crystal; case; functional; remark; result
Ta(CH2)(a) → Ta(a) + CH2(a) on the Al3Ta(110) surface terminated by Al; -; harmonic transition-state theory on optB88-vdW//rev-vdW-DF2; "the same calculation in rev-vdW-DF2 missed its lab check on barriers; the saddle has no imaginary mode on a rigid slab"; "log10 of the forward rate constant in s⁻¹ (200 °C) -4.4; log10 of the forward rate constant in s⁻¹ (300 °C) -1.6; log10 of the forward rate constant in s⁻¹ (400 °C) 0.4; log10 of the backward rate constant in s⁻¹ (300 °C, per site at unit coverages) 4.6"
surface reaction SiBrCH3_ads → CH3_ads + SiBr_ads on C54 TiSi2(111), Si termination; -; harmonic transition-state theory on rev-vdW-DF2; this method missed its lab check on barriers; "log10 of the forward rate constant in s⁻¹ (200 °C) -1.1; log10 of the forward rate constant in s⁻¹ (300 °C) 1.3; log10 of the forward rate constant in s⁻¹ (400 °C) 3.1"
carbon-depositing step COH* → OH* + C* on mixed aluminum/iridium-terminated IrAl(110); -; harmonic transition-state theory on rev-vdW-DF2; this method missed its lab check on barriers; "log10 of the forward rate constant in s⁻¹ (200 °C) 2.6; log10 of the forward rate constant in s⁻¹ (300 °C) 4.4; log10 of the forward rate constant in s⁻¹ (400 °C) 5.6; log10 of the backward rate constant in s⁻¹ (300 °C, per site at unit coverages) 7.7"
bond scission of adsorbed Co(CO)(NO) that gives Co(NO)* and CO* on the Si-terminated (111) surface of CoSi2; -; harmonic transition-state theory on rev-vdW-DF2; "this method missed its lab check on barriers; no saddle, as the path falls straight to the products"; "log10 of the forward rate constant in s⁻¹ (200 °C) 6.1; log10 of the forward rate constant in s⁻¹ (300 °C) 7.5; log10 of the forward rate constant in s⁻¹ (400 °C) 8.5; log10 of the backward rate constant in s⁻¹ (300 °C, per site at unit coverages) 0.6"
cleavage of SiH* to H* + Si* on Mo(110) with a preadsorbed Br adlayer of areal density 6.2 nm⁻²; 1.12 nm² cell; harmonic transition-state theory on RPBE//rev-vdW-DF2; -; "log10 of the forward rate constant in s⁻¹ (200 °C) 7.9; log10 of the forward rate constant in s⁻¹ (300 °C) 8.9; log10 of the forward rate constant in s⁻¹ (400 °C) 9.6; log10 of the backward rate constant in s⁻¹ (300 °C, per site at unit coverages) 8.8"
isomerization of the cyclic adsorbate cyclo[CCCCH(O)CH]* to ring-opened CCHCH(O)CC* on Ru(10-15); -; harmonic transition-state theory on rev-vdW-DF2; this method missed its lab check on barriers; "log10 of the forward rate constant in s⁻¹ (200 °C) 5.4; log10 of the forward rate constant in s⁻¹ (300 °C) 6.8; log10 of the forward rate constant in s⁻¹ (400 °C) 7.7; log10 of the backward rate constant in s⁻¹ (300 °C) 0.8"
the reaction CF3C(O)CC(O)O* → CF2C(O)CC(O)O* + F* on Cu(111); -; harmonic transition-state theory on r2SCAN+rVV10//rev-vdW-DF2; the same calculation in rev-vdW-DF2 missed its lab check on barriers; "log10 of the forward rate constant in s⁻¹ (200 °C) 4.7; log10 of the forward rate constant in s⁻¹ (300 °C) 6.2; log10 of the forward rate constant in s⁻¹ (400 °C) 7.2; log10 of the backward rate constant in s⁻¹ (300 °C, per site at unit coverages) 10.1"
SiHI3_ads → SiI3_ads + H_ads on silicon-terminated tetragonal MoSi2(112); -; harmonic transition-state theory on RPBE//rev-vdW-DF2; "a pose with a barely broken bond is lower; further bonds break past the saddle; the reactant is unbound in this method, so this means little"; "log10 of the forward rate constant in s⁻¹ (200 °C) 11.4; log10 of the forward rate constant in s⁻¹ (300 °C) 11.8; log10 of the forward rate constant in s⁻¹ (400 °C) 12.0"
reaction SiF2N(CH3)2(a) → SiFN(CH3)2(a) + F(a) on δ-Ni2Si(100), Ni termination, b < a < c axis convention; -; harmonic transition-state theory on RPBE//rev-vdW-DF2; -; "log10 of the forward rate constant in s⁻¹ (200 °C) -0.1; log10 of the forward rate constant in s⁻¹ (300 °C) 2.1; log10 of the forward rate constant in s⁻¹ (400 °C) 3.6; log10 of the backward rate constant in s⁻¹ (300 °C, per site at unit coverages) 8.3"
the reaction Hacac* → acac* + H* on Ir(111); Hacac: acetylacetone (enol), acac: acetylacetonate; harmonic transition-state theory on r2SCAN+rVV10//rev-vdW-DF2; the same calculation in rev-vdW-DF2 missed its lab check on barriers; "log10 of the forward rate constant in s⁻¹ (200 °C) 8.4; log10 of the forward rate constant in s⁻¹ (300 °C) 9.2; log10 of the forward rate constant in s⁻¹ (400 °C) 9.8; log10 of the backward rate constant in s⁻¹ (300 °C, per site at unit coverages) 7.0; log10 of the reaction probability per collision from the gas (300 °C) 0.0"
dissociation of adsorbed SiHOC(CH3)(CHC(CH3)(O)) into adsorbed SiOC(CH3)(CHC(CH3)(O)) and an adsorbed H atom on the (111) surface of Rh; -; harmonic transition-state theory on optB88-vdW//rev-vdW-DF2; the same calculation in rev-vdW-DF2 missed its lab check on barriers; "log10 of the forward rate constant in s⁻¹ (200 °C) 10.8; log10 of the forward rate constant in s⁻¹ (300 °C) 11.3; log10 of the forward rate constant in s⁻¹ (400 °C) 11.6; log10 of the backward rate constant in s⁻¹ (300 °C, per site at unit coverages) 10.5"
HN(CH3)2 ligand loss from Mo(HN(CH3)2)(NH2)* to give Mo(NH2)* and HN(CH3)2* on the Mo/N-terminated β-Mo2N(001) surface; -; harmonic transition-state theory on r2SCAN+rVV10//rev-vdW-DF2; the same calculation in rev-vdW-DF2 missed its lab check on barriers; "log10 of the forward rate constant in s⁻¹ (200 °C) 6.5; log10 of the forward rate constant in s⁻¹ (300 °C) 7.6; log10 of the forward rate constant in s⁻¹ (400 °C) 8.4; log10 of the backward rate constant in s⁻¹ (300 °C, per site at unit coverages) 7.9"
cleavage of iodine from surface-bound SiFI2, with SiFI and I both staying adsorbed, on Mo3Si(110) terminated by silicon; -; harmonic transition-state theory on RPBE//rev-vdW-DF2; -; "log10 of the forward rate constant in s⁻¹ (200 °C) 10.1; log10 of the forward rate constant in s⁻¹ (300 °C) 10.6; log10 of the forward rate constant in s⁻¹ (400 °C) 10.9; log10 of the backward rate constant in s⁻¹ (300 °C, per site at unit coverages) 11.2"
surface reaction AlHCl_ads → AlH_ads + Cl_ads on single-crystal Ni(111); -; harmonic transition-state theory on optB88-vdW//rev-vdW-DF2; the same calculation in rev-vdW-DF2 missed its lab check on barriers; "log10 of the forward rate constant in s⁻¹ (200 °C) 11.2; log10 of the forward rate constant in s⁻¹ (300 °C) 11.4; log10 of the forward rate constant in s⁻¹ (400 °C) 11.5; log10 of the backward rate constant in s⁻¹ (300 °C, per site at unit coverages) 10.6"
scission of surface-bound SiFCH3 into surface-bound CH3 and SiF on the Co/Si termination of CoSi(100); -; harmonic transition-state theory on rev-vdW-DF2; this method missed its lab check on barriers; "log10 of the forward rate constant in s⁻¹ (200 °C) 2.4; log10 of the forward rate constant in s⁻¹ (300 °C) 4.0; log10 of the forward rate constant in s⁻¹ (400 °C) 5.1; log10 of the backward rate constant in s⁻¹ (300 °C, per site at unit coverages) 8.3"
reaction Ni(EtCp)* → Ni* + (EtCp)* on Ni/Si-terminated NiSi(111); -; harmonic transition-state theory on optB88-vdW//rev-vdW-DF2; "the same calculation in rev-vdW-DF2 missed its lab check on barriers; the saddle has no imaginary mode on a rigid slab; DFT didn't follow the whole path"; "log10 of the forward rate constant in s⁻¹ (200 °C) 2.0; log10 of the forward rate constant in s⁻¹ (300 °C) 3.9; log10 of the forward rate constant in s⁻¹ (400 °C) 5.2; log10 of the backward rate constant in s⁻¹ (300 °C, per site at unit coverages) 2.7"
the reaction CHCHCCHCH* → CHCHC* + C2H2* on Al-terminated θ-CuAl2(001); -; harmonic transition-state theory on rev-vdW-DF2; "this method missed its lab check on barriers; a much lower path may exist"; "log10 of the forward rate constant in s⁻¹ (200 °C) -1.5; log10 of the forward rate constant in s⁻¹ (300 °C) 1.0; log10 of the forward rate constant in s⁻¹ (400 °C) 2.8; log10 of the backward rate constant in s⁻¹ (300 °C, per site at unit coverages) 5.9"
reaction CH* → C* + H* on Ru/Si-terminated CsCl-type RuSi(110); -; harmonic transition-state theory on r2SCAN+rVV10//rev-vdW-DF2; "the same calculation in rev-vdW-DF2 missed its lab check on barriers; the surface itself rearranges"; "log10 of the forward rate constant in s⁻¹ (200 °C) 2.0; log10 of the forward rate constant in s⁻¹ (300 °C) 4.0; log10 of the forward rate constant in s⁻¹ (400 °C) 5.4; log10 of the backward rate constant in s⁻¹ (300 °C, per site at unit coverages) 5.8"